Calculated properties

| formula | method | magnetic moment per atom [Bohr magnetons per atom] |
|---|---|---|
| vacancy-ordered double perovskite Cs₂RuBr₆ | OFR2 | 0.22 |